First-principles data

With DFT (PBEsol), we obtain for the band of the O-C stretch of CH2 bonded to C and O (mixed with the skeletal bend at CH2 bonded to C and O; rock of CH2 bonded to C and O; the lower in wavenumber of 2 such; one mode per cell) at the reacting site after the step O-HfCl3* + glycol → O-HfCl2(OCH2CH2OH)* + HCl (earlier: HfCl4 binds at O-H and loses Cl as HCl) on α-cristobalite SiO2(101) with 4.9 single silanols per nm² (1.6 nm² cell) (remark: another conformer than in r2SCAN+rVV10; the product may have lower forms) a ⟨d⟩ of the stretching bonds of 1.446 Å.